Relaxed structures from a DFT study of these cases:
- Ge on Ga's site with added H near the interface of amorphous HfO2 on amorphous InGaZnO4
- Ge on Ga's site near the interface of amorphous HfO2 on amorphous InGaZnO4

They can include metastable forms and reference structures, such as a clean host or a free molecule. Learned potentials proposed many of the starting structures, and made any amorphous part.

A periodic cell (Ga19GeHf40In20O160Zn20, net moment 1 μB), relaxed in r2SCAN:
260
Lattice="11 0 0 0 11 0 0 0 26.3517" pbc="T T T"
O 7.877 1.048 0.046
O 6.054 8.397 0.095
In 1.724 9.314 0.231
O 4.378 5.707 0.422
O 5.175 0.089 0.454
Ga 0.87 4.34 0.709
O 3.439 8.266 0.656
In 9.538 2.164 0.886
O 10.374 5.596 0.871
Zn 5.229 2.029 0.992
O 0.212 7.96 1.112
O 7.621 9.784 1.523
Zn 6.974 7.506 1.594
O 7.18 5.434 1.68
In 4.838 9.572 1.813
O 0.739 10.298 1.836
In 1.877 1.046 1.901
In 9.691 9.566 1.853
O 0.739 2.842 1.97
O 1.84 5.366 1.982
Zn 7.266 0.607 2.059
O 3.652 2.16 2.19
Ga 8.995 5.52 2.222
In 3.639 6.599 2.195
O 6.62 2.433 2.346
O 8.785 7.466 2.295
Ga 0.655 6.775 2.472
O 9.257 0.856 2.63
O 9.221 3.669 2.632
O 5.353 7.755 2.782
O 3.194 10.447 2.823
Zn 2.954 3.779 2.906
Zn 6.189 4.223 2.899
O 1.99 7.832 3.125
O 5.838 10.868 3.386
O 4.505 4.9 3.459
O 10.455 5.939 3.634
Ga 1.605 9.62 3.572
Zn 4.219 0.939 3.708
Zn 8.137 2.467 3.838
In 0.098 3.851 3.782
O 10.332 9.299 3.921
O 1.214 0.626 4.082
O 7.651 6.002 4.526
In 9.114 7.613 4.514
In 10.182 0.388 4.583
O 1.988 3.998 4.589
In 5.772 7.196 4.758
Ga 6.826 10.392 4.834
O 6.767 3.289 5.025
O 3.654 6.816 4.972
O 7.282 8.665 4.988
O 8.154 0.701 5.206
O 10.183 2.649 5.19
O 3.725 1.73 5.388
O 2.043 9.441 5.439
In 3.646 4.799 5.565
Ga 7.258 4.829 5.889
Zn 5.414 2.192 6.041
In 1.999 0.644 6.082
Ga 2.978 8.018 6.134
O 5.964 0.104 6.326
O 5.631 5.613 6.337
O 9.909 7.541 6.476
O 10.945 10.768 6.498
O 4.739 8.482 6.719
Zn 0.371 8.828 6.763
Ga 10.618 3.086 6.931
Ga 7.728 1.012 7.056
O 0.066 4.795 7.431
O 8.321 4.923 7.401
O 1.818 7.48 7.447
Ga 4.857 10.161 7.452
O 0.978 1.95 7.607
O 3.261 4.508 7.605
Ga 9.751 6.122 7.589
O 6.44 2.264 7.695
Zn 5.536 6.976 7.733
O 3.121 10.739 7.713
O 9.169 2.204 7.761
Zn 1.729 5.642 8.089
O 8.435 10.63 8.055
In 10.375 0.432 8.44
O 7.168 7.298 8.714
In 7.769 3.484 8.917
O 0.561 9.566 8.856
O 5.695 10.406 9.062
Zn 1.996 2.324 9.154
In 7.561 9.219 9.248
Ga 2.337 10.032 9.244
Ga 4.178 4.55 9.274
O 4.473 6.498 9.28
O 10.237 6.687 9.345
Zn 5.476 1.416 9.374
O 3.915 2.669 9.57
O 6.052 4.502 9.989
O 2.395 5.392 10.133
Ga 10.871 8.346 10.078
O 3.629 8.975 10.08
O 2.123 0.479 10.305
O 7.099 1.984 10.296
O 10.047 0.976 10.415
O 8.924 3.996 10.639
In 6.317 6.585 10.554
Ga 3.133 7.13 10.565
O 9.237 9.047 10.625
Ga 9.597 5.707 10.795
O 1.322 2.775 10.947
O 1.398 7.918 11.066
O 6.371 8.835 11.077
Ge 4.889 9.842 11.085
O 5.002 0.587 11.261
In 8.252 0.633 11.342
Zn 0.596 0.598 11.541
In 3.349 1.85 11.558
O 8.162 6.492 11.629
Zn 6.803 3.378 11.703
Ga 1.694 4.421 11.654
O 10.976 5.212 11.907
O 4.545 6.764 11.909
O 3.495 3.913 12.148
In 9.865 3.206 12.436
O 0.237 9.924 12.545
In 8.646 8.473 12.617
O 4.279 9.445 12.728
O 7.941 2.155 12.886
Ga 4.468 5.218 12.889
Ga 1.059 8.318 12.962
O 8.005 10.496 13.031
O 6.2 4.544 13.138
O 10.816 1.551 13.197
O 2.693 1.006 13.333
O 2.015 6.679 13.437
O 10.407 7.476 13.391
Zn 5.528 8.207 13.464
O 1.19 3.915 13.583
Zn 7.773 5.797 13.713
O 7.24 7.636 13.856
O 9.391 4.588 13.983
Zn 10.328 10.732 13.977
Hf 0.221 5.703 14.135
Zn 3.292 10.31 14.159
Hf 1.463 2.123 14.46
Hf 7.444 0.957 14.62
O 4.264 5.512 14.718
O 1.879 8.866 14.698
O 5.676 2.253 15.055
Hf 2.989 7.121 15.257
O 4.697 8.233 15.262
Hf 5.677 4.228 15.396
O 9.005 10.883 15.38
O 0.705 0.314 15.51
O 8.457 2.352 15.716
O 7.347 5.202 15.67
O 6.11 10.826 15.714
O 2.908 2.625 15.836
O 1.645 5.646 15.822
O 0.127 2.792 15.92
O 10.195 6.011 15.911
O 3.386 10.72 16.059
Hf 9.186 4.263 16.194
Hf 4.543 1.266 16.516
Hf 10.031 1.165 16.576
Hf 5.829 9.035 16.749
Hf 1.31 9.729 16.716
O 7.51 8.057 16.912
O 2.398 7.855 17.112
O 10.806 8.257 17.115
O 5.384 4.26 17.324
Hf 0.596 6.407 17.444
Hf 1.775 3.352 17.47
O 10.883 4.33 17.645
O 10.497 10.6 17.81
O 5.075 7.39 17.864
O 5.861 1.46 18.029
O 8.302 4.61 17.955
Hf 6.746 6.103 18.135
Hf 9.039 8.752 18.124
O 9.337 1.976 18.294
O 3.476 2.273 18.256
O 2.258 10.258 18.339
O 2.112 5.144 18.543
O 5.117 9.903 18.51
O 7.971 10.404 18.549
O 1.032 1.967 18.63
Hf 3.549 8.491 19
Hf 5.222 3.207 19.148
O 8.116 7.181 19.182
Hf 9.828 3.775 19.301
O 10.585 6.125 19.307
Hf 9.672 0.412 19.637
Hf 6.315 0.24 19.74
Hf 2.563 0.838 19.672
O 5.838 5.289 19.681
O 1.664 7.767 19.667
O 9.98 8.937 19.957
O 6.848 2.498 20.156
O 4.563 1.264 20.36
Hf 1.386 5.764 20.368
O 8.632 4.774 20.53
O 0.52 0.163 20.597
O 4.268 7.584 20.636
O 3.003 9.917 20.598
O 0.429 4.027 20.706
O 9.694 2.197 20.757
O 4.165 3.823 20.778
O 8.109 0.164 20.914
Hf 9.257 6.685 20.904
Hf 0.794 9.118 21.028
O 2.272 1.992 21.367
O 5.985 9.915 21.43
Hf 4.674 5.713 21.58
Hf 7.536 3.533 21.733
O 0.163 7.019 21.736
O 7.904 7.822 21.845
Hf 0.383 2.233 21.868
O 2.55 5.93 21.976
Hf 4.183 9.22 22.245
Hf 4.125 2.327 22.313
O 6.514 5.197 22.27
Hf 7.901 9.771 22.386
O 2.08 8.682 22.587
O 10.074 9.547 22.553
O 4.028 0.217 22.827
O 8.96 5.638 22.849
O 6.158 2.413 22.864
O 5.088 7.378 23.074
O 4.15 4.282 23.2
O 8.709 2.892 23.255
O 0.609 0.808 23.438
Hf 1.529 6.959 23.447
O 0.405 3.395 23.507
Hf 7.25 6.717 23.551
O 8.513 0.109 23.999
O 7.254 8.755 24.104
O 3.258 2.113 24.282
Hf 9.686 4.419 24.344
Hf 10.396 10.412 24.363
O 3.962 9.258 24.494
O 6.117 0.299 24.555
Hf 7.305 1.988 24.575
O 0.093 6.018 24.59
O 2.952 6.333 24.689
Hf 4.118 0.234 24.86
O 5.893 5.832 24.872
O 0.61 8.623 24.873
Hf 1.197 2.058 24.993
Hf 3.998 4.343 25.168
O 8.487 6.341 25.248
Hf 4.582 7.412 25.307
O 8.232 3.602 25.608
O 5.564 3.058 25.716
Hf 7.266 10.018 25.78
O 10.786 0.804 25.902
O 10.741 3.341 25.91
Hf 10.152 7.27 25.86
O 9.297 9.247 25.895
O 2.256 3.685 25.998
O 2.373 0.382 26.098
Zn 6.846 4.826 26.239

A periodic cell (Ga19GeHf40In20O160Zn20, charge +1), relaxed in r2SCAN:
260
Lattice="11 0 0 0 11 0 0 0 26.3517" pbc="T T T"
O 7.873 1.043 0.057
O 6.05 8.402 0.103
In 1.719 9.318 0.229
O 4.382 5.707 0.432
O 5.177 0.091 0.465
Ga 0.88 4.339 0.712
O 3.433 8.268 0.662
In 9.535 2.165 0.877
O 10.392 5.607 0.891
Zn 5.224 2.028 0.985
O 0.203 7.97 1.118
O 7.629 9.777 1.532
Zn 6.976 7.508 1.59
O 7.185 5.438 1.669
In 4.835 9.568 1.813
O 0.738 10.301 1.85
In 1.883 1.046 1.898
In 9.694 9.557 1.855
O 0.751 2.844 1.981
O 1.844 5.362 1.995
Zn 7.258 0.602 2.053
O 3.655 2.16 2.2
Ga 8.997 5.518 2.226
In 3.631 6.606 2.187
O 8.779 7.458 2.317
O 6.602 2.431 2.361
Ga 0.646 6.77 2.468
O 9.24 0.881 2.648
O 9.222 3.673 2.633
Zn 6.165 4.23 2.839
O 5.35 7.749 2.784
O 3.196 10.447 2.833
Zn 2.951 3.783 2.903
O 1.981 7.827 3.131
O 5.844 10.862 3.395
O 4.51 4.896 3.476
O 10.458 5.936 3.648
Ga 1.609 9.618 3.571
Zn 4.228 0.94 3.707
Zn 8.127 2.466 3.818
In 0.099 3.849 3.781
O 10.317 9.3 3.93
O 1.215 0.624 4.093
O 7.651 5.983 4.538
In 9.109 7.605 4.518
In 10.18 0.39 4.579
O 1.99 3.986 4.597
In 5.773 7.164 4.745
Ga 6.829 10.371 4.838
O 3.657 6.813 4.978
O 7.269 8.641 5.006
O 6.794 3.245 5.067
O 8.162 0.665 5.228
O 10.191 2.648 5.195
O 3.733 1.721 5.4
O 2.04 9.435 5.443
In 3.637 4.798 5.565
Ga 7.257 4.806 5.894
Zn 5.428 2.163 6.043
In 2.002 0.635 6.08
Ga 2.977 8.014 6.136
O 5.966 0.086 6.332
O 5.625 5.587 6.336
O 9.901 7.531 6.484
O 10.942 10.759 6.499
O 4.731 8.471 6.735
Zn 0.369 8.818 6.751
Ga 10.619 3.077 6.932
Ga 7.727 0.994 7.061
O 0.06 4.782 7.448
O 8.318 4.911 7.411
O 1.811 7.467 7.441
Ga 4.853 10.149 7.455
O 0.98 1.94 7.604
O 3.257 4.5 7.602
Ga 9.747 6.111 7.593
O 6.44 2.241 7.711
Zn 5.529 6.957 7.726
O 3.119 10.732 7.714
O 9.171 2.191 7.761
Zn 1.726 5.635 8.093
O 8.428 10.627 8.085
In 10.378 0.418 8.431
O 7.158 7.28 8.709
In 7.773 3.463 8.92
O 0.56 9.556 8.851
Zn 1.997 2.318 9.15
O 5.696 10.394 9.062
In 7.548 9.197 9.238
Ga 2.332 10.024 9.245
Ga 4.178 4.542 9.27
O 4.47 6.483 9.275
O 10.223 6.688 9.345
Zn 5.48 1.409 9.385
O 3.916 2.666 9.568
O 6.058 4.49 9.973
O 2.386 5.391 10.124
Ga 10.861 8.346 10.075
O 3.626 8.965 10.074
O 2.118 0.477 10.295
O 7.111 1.964 10.304
O 10.066 0.963 10.399
O 8.912 3.991 10.644
In 6.307 6.574 10.554
Ga 3.128 7.123 10.562
O 9.225 9.052 10.608
Ga 9.585 5.704 10.796
O 1.326 2.778 10.935
O 1.391 7.919 11.053
O 6.368 8.829 11.061
Ge 4.887 9.834 11.078
O 4.983 0.58 11.244
In 8.298 0.658 11.36
Zn 0.608 0.593 11.546
In 3.341 1.852 11.556
O 8.153 6.5 11.616
Zn 6.827 3.385 11.703
Ga 1.688 4.423 11.652
O 10.969 5.21 11.897
O 4.538 6.758 11.895
O 3.489 3.916 12.143
In 9.882 3.223 12.458
O 0.209 9.909 12.525
In 8.643 8.482 12.609
O 4.282 9.442 12.72
O 7.958 2.167 12.888
Ga 4.465 5.218 12.888
Ga 1.053 8.312 12.954
O 7.958 10.496 12.997
O 6.201 4.553 13.121
O 10.814 1.541 13.177
O 2.676 0.997 13.318
O 2.01 6.673 13.421
O 10.397 7.471 13.373
Zn 5.534 8.226 13.48
O 1.167 3.906 13.573
Zn 7.765 5.803 13.727
O 7.243 7.643 13.848
O 9.383 4.6 13.983
Zn 10.358 10.725 13.989
Hf 0.216 5.707 14.139
Zn 3.291 10.308 14.157
Hf 1.461 2.119 14.467
Hf 7.433 0.957 14.615
O 4.264 5.516 14.712
O 1.873 8.866 14.679
O 5.668 2.253 15.045
Hf 2.986 7.125 15.25
O 4.693 8.24 15.264
Hf 5.67 4.226 15.4
O 9.001 10.881 15.351
O 0.7 0.311 15.5
O 8.443 2.349 15.716
O 7.341 5.199 15.668
O 6.106 10.824 15.71
O 2.902 2.628 15.829
O 1.64 5.653 15.81
O 0.112 2.786 15.91
O 10.19 6.01 15.911
O 3.374 10.726 16.052
Hf 9.183 4.26 16.2
Hf 4.542 1.263 16.516
Hf 10.017 1.16 16.57
Hf 1.309 9.728 16.72
Hf 5.833 9.032 16.756
O 7.511 8.051 16.912
O 2.397 7.857 17.102
O 10.806 8.254 17.114
O 5.376 4.253 17.322
Hf 0.596 6.405 17.445
Hf 1.774 3.348 17.475
O 10.883 4.326 17.639
O 10.498 10.6 17.8
O 5.076 7.388 17.862
O 5.861 1.457 18.026
O 8.3 4.609 17.956
Hf 6.747 6.102 18.14
Hf 9.04 8.748 18.127
O 9.338 1.976 18.289
O 3.475 2.268 18.25
O 2.257 10.257 18.338
O 2.112 5.142 18.538
O 5.115 9.902 18.508
O 7.972 10.403 18.541
O 1.032 1.968 18.636
Hf 3.55 8.486 19.002
Hf 5.22 3.201 19.149
O 8.116 7.179 19.186
Hf 9.832 3.774 19.303
O 10.586 6.119 19.307
Hf 9.675 0.411 19.634
Hf 6.317 0.239 19.74
Hf 2.564 0.834 19.675
O 5.839 5.282 19.682
O 1.665 7.763 19.662
O 9.983 8.937 19.956
O 6.847 2.49 20.154
O 4.563 1.262 20.359
Hf 1.388 5.76 20.369
O 8.636 4.771 20.536
O 0.521 0.16 20.598
O 4.27 7.581 20.636
O 3.003 9.913 20.598
O 0.432 4.024 20.708
O 9.697 2.193 20.753
O 4.165 3.82 20.78
O 8.113 0.158 20.911
Hf 9.259 6.683 20.907
Hf 0.797 9.114 21.026
O 2.273 1.988 21.37
O 5.986 9.915 21.431
Hf 4.676 5.709 21.581
Hf 7.533 3.528 21.729
O 0.167 7.016 21.735
O 7.903 7.821 21.846
Hf 0.384 2.227 21.866
O 2.553 5.926 21.978
Hf 4.184 9.217 22.244
Hf 4.125 2.324 22.315
O 6.517 5.195 22.272
Hf 7.9 9.77 22.386
O 2.082 8.679 22.588
O 10.072 9.545 22.557
O 4.029 0.214 22.829
O 6.159 2.408 22.867
O 8.965 5.645 22.857
O 5.089 7.378 23.077
O 4.153 4.279 23.203
O 8.708 2.893 23.252
O 0.611 0.806 23.443
Hf 1.534 6.955 23.446
O 0.406 3.391 23.509
Hf 7.251 6.716 23.55
O 8.512 0.111 24.004
O 7.257 8.752 24.109
O 3.258 2.11 24.286
Hf 9.694 4.412 24.336
Hf 10.397 10.412 24.362
O 3.959 9.257 24.499
O 6.117 0.295 24.562
Hf 7.307 1.982 24.572
O 0.098 6.014 24.594
O 2.954 6.331 24.695
Hf 4.119 0.232 24.86
O 5.891 5.832 24.874
O 0.611 8.623 24.876
Hf 1.201 2.059 24.994
Hf 4.006 4.342 25.17
O 8.487 6.335 25.261
Hf 4.581 7.413 25.305
O 8.248 3.588 25.613
O 5.572 3.058 25.718
Hf 7.27 10.014 25.782
O 10.787 0.807 25.91
O 10.75 3.348 25.917
Hf 10.155 7.268 25.858
O 9.299 9.245 25.898
O 2.267 3.68 26.009
O 2.376 0.381 26.109
Zn 6.874 4.833 26.219

A periodic cell (Ga19GeHf40In20O160Zn20, charge +1), relaxed in HSE06:
260
Lattice="11 0 0 0 11 0 0 0 26.3517" pbc="T T T"
O 7.898 1.075 0.059
O 6.052 8.427 0.105
In 1.711 9.332 0.239
O 4.364 5.734 0.423
O 5.183 0.105 0.481
Ga 0.866 4.333 0.713
O 3.426 8.294 0.654
In 9.573 2.128 0.899
O 10.398 5.616 0.875
Zn 5.216 2.038 0.999
O 0.188 7.979 1.123
O 7.671 9.793 1.511
Zn 6.964 7.486 1.574
O 7.188 5.426 1.654
In 4.838 9.572 1.804
In 1.885 1.041 1.907
In 9.7 9.521 1.867
O 0.735 10.3 1.861
O 0.752 2.837 1.984
O 1.84 5.365 1.984
Zn 7.262 0.604 2.053
O 3.638 2.159 2.213
Ga 9.001 5.512 2.201
In 3.619 6.62 2.168
O 8.763 7.441 2.32
O 6.582 2.426 2.392
Ga 0.641 6.767 2.46
O 9.233 3.679 2.62
O 9.232 0.91 2.679
Zn 6.17 4.238 2.848
O 5.337 7.748 2.766
O 3.203 10.446 2.82
Zn 2.952 3.795 2.902
O 1.978 7.827 3.111
O 5.856 10.839 3.396
O 4.507 4.914 3.474
O 10.459 5.929 3.631
Ga 1.636 9.618 3.563
Zn 4.239 0.932 3.702
Zn 8.138 2.469 3.815
In 0.097 3.85 3.781
O 10.266 9.288 3.932
O 1.209 0.598 4.1
O 7.636 5.966 4.538
In 9.084 7.586 4.514
In 10.178 0.367 4.583
O 1.987 4.004 4.591
In 5.766 7.143 4.716
Ga 6.829 10.351 4.846
O 3.662 6.835 4.976
O 7.244 8.615 4.998
O 6.808 3.231 5.087
O 8.17 0.626 5.25
O 10.204 2.642 5.188
O 3.739 1.674 5.409
O 2.039 9.427 5.43
In 3.614 4.836 5.555
Ga 7.243 4.801 5.903
Zn 5.436 2.141 6.047
In 2.001 0.613 6.078
Ga 2.978 8.023 6.142
O 5.971 0.066 6.34
O 5.616 5.595 6.32
O 9.888 7.493 6.467
O 10.941 10.738 6.499
Zn 0.354 8.79 6.735
O 4.713 8.472 6.756
Ga 10.619 3.049 6.93
Ga 7.729 0.971 7.069
O 0.049 4.756 7.445
O 8.3 4.899 7.422
O 1.793 7.446 7.408
Ga 4.849 10.147 7.464
O 0.978 1.915 7.595
O 3.266 4.512 7.585
Ga 9.742 6.084 7.588
O 6.45 2.217 7.721
Zn 5.52 6.956 7.723
O 3.109 10.711 7.713
O 9.172 2.173 7.763
Zn 1.718 5.62 8.085
O 8.422 10.61 8.102
In 10.37 0.389 8.422
O 7.133 7.295 8.723
In 7.773 3.443 8.924
O 0.561 9.538 8.854
Zn 1.999 2.291 9.143
O 5.688 10.386 9.068
Ga 2.326 10.019 9.249
Ga 4.174 4.542 9.262
O 4.461 6.475 9.277
O 10.21 6.662 9.342
In 7.54 9.195 9.257
Zn 5.483 1.406 9.397
O 3.913 2.674 9.564
O 6.06 4.492 9.962
O 2.381 5.388 10.121
Ga 10.861 8.319 10.063
O 3.614 8.966 10.091
O 2.117 0.475 10.287
O 7.111 1.963 10.319
O 10.06 0.922 10.382
In 6.296 6.571 10.548
Ga 3.127 7.114 10.566
O 9.227 9.011 10.603
O 8.904 3.974 10.659
Ga 9.569 5.691 10.797
O 1.335 2.769 10.929
O 1.386 7.907 11.049
O 6.358 8.836 11.062
Ge 4.879 9.834 11.078
O 4.954 0.577 11.234
In 8.315 0.692 11.376
Zn 0.603 0.602 11.538
In 3.333 1.86 11.547
Ga 1.68 4.414 11.64
O 8.135 6.487 11.607
Zn 6.835 3.406 11.702
O 10.96 5.199 11.892
O 4.535 6.747 11.885
O 3.477 3.916 12.148
In 9.874 3.244 12.492
O 0.223 9.919 12.53
In 8.651 8.485 12.594
O 4.294 9.455 12.724
O 7.962 2.18 12.9
Ga 4.454 5.218 12.89
Ga 1.048 8.319 12.948
O 7.994 10.508 12.989
O 6.186 4.556 13.13
O 10.815 1.564 13.173
O 2.677 1.02 13.311
O 2.005 6.692 13.425
O 10.396 7.478 13.359
Zn 5.552 8.261 13.499
O 1.16 3.918 13.574
Zn 7.752 5.818 13.728
O 7.262 7.665 13.833
O 9.386 4.62 13.99
Zn 10.365 10.744 13.986
Hf 0.222 5.721 14.135
Zn 3.28 10.327 14.148
Hf 1.466 2.131 14.467
Hf 7.442 0.971 14.627
O 4.26 5.527 14.711
O 1.874 8.877 14.681
O 5.676 2.267 15.072
Hf 2.987 7.146 15.249
O 4.705 8.242 15.277
Hf 5.665 4.241 15.409
O 9.005 10.902 15.353
O 0.703 0.323 15.496
O 8.46 2.364 15.715
O 7.341 5.201 15.659
O 6.111 10.835 15.714
O 2.905 2.636 15.834
O 1.642 5.679 15.805
O 0.133 2.792 15.921
O 10.199 6.018 15.908
O 3.374 10.742 16.047
Hf 9.178 4.28 16.199
Hf 4.546 1.269 16.528
Hf 10.026 1.173 16.57
Hf 1.32 9.74 16.722
Hf 5.84 9.042 16.769
O 7.514 8.056 16.931
O 2.403 7.874 17.103
O 10.814 8.264 17.12
O 5.39 4.283 17.335
Hf 0.597 6.412 17.439
Hf 1.775 3.354 17.478
O 10.883 4.337 17.641
O 10.508 10.61 17.79
O 5.088 7.41 17.88
O 5.865 1.474 18.037
O 8.304 4.628 17.954
Hf 9.049 8.757 18.132
O 3.483 2.282 18.25
Hf 6.751 6.116 18.163
O 9.347 1.975 18.288
O 2.268 10.268 18.342
O 2.102 5.155 18.534
O 5.118 9.922 18.506
O 7.978 10.408 18.543
O 1.045 1.982 18.645
Hf 3.555 8.505 19.013
Hf 5.226 3.212 19.157
O 8.131 7.195 19.201
Hf 9.838 3.764 19.3
O 10.591 6.141 19.309
Hf 9.691 0.4 19.636
Hf 6.327 0.255 19.743
Hf 2.571 0.846 19.681
O 5.842 5.295 19.696
O 1.675 7.776 19.669
O 9.997 9.004 19.948
O 6.846 2.506 20.172
O 4.568 1.277 20.362
Hf 1.381 5.774 20.363
O 8.642 4.764 20.526
O 0.545 0.174 20.603
O 4.271 7.597 20.646
O 3.012 9.925 20.601
O 9.728 2.183 20.736
O 0.426 4.038 20.71
O 4.181 3.83 20.79
O 8.12 0.167 20.908
Hf 9.26 6.667 20.912
Hf 0.807 9.129 21.026
O 2.283 2.004 21.376
O 5.999 9.925 21.431
Hf 4.67 5.723 21.592
Hf 7.524 3.559 21.741
O 0.166 7.032 21.728
Hf 0.394 2.235 21.866
O 7.931 7.827 21.86
O 2.547 5.934 21.971
Hf 4.195 9.232 22.246
Hf 4.132 2.335 22.321
O 6.51 5.222 22.28
Hf 7.911 9.777 22.381
O 2.088 8.69 22.587
O 10.081 9.561 22.561
O 4.048 0.231 22.838
O 8.949 5.628 22.844
O 6.167 2.435 22.886
O 5.09 7.396 23.079
O 8.727 2.887 23.223
O 4.148 4.288 23.207
O 0.61 0.82 23.447
Hf 1.54 6.967 23.436
O 0.409 3.392 23.517
Hf 7.251 6.734 23.555
O 8.515 0.119 24.008
O 7.252 8.774 24.102
O 3.257 2.114 24.294
Hf 9.696 4.416 24.322
Hf 10.405 10.417 24.363
O 3.972 9.275 24.491
O 6.124 0.321 24.587
Hf 7.335 1.988 24.559
O 0.099 6.025 24.573
O 2.958 6.351 24.686
Hf 4.128 0.244 24.868
O 5.891 5.865 24.881
O 0.625 8.636 24.885
Hf 1.202 2.066 24.994
Hf 3.987 4.366 25.17
O 8.502 6.37 25.238
Hf 4.581 7.436 25.304
O 8.222 3.623 25.547
O 5.545 3.1 25.752
Hf 10.165 7.277 25.841
Hf 7.289 10.029 25.778
O 10.805 0.8 25.915
O 10.727 3.336 25.926
O 9.31 9.247 25.876
O 2.247 3.696 25.998
O 2.382 0.38 26.121
Zn 6.835 4.808 26.213
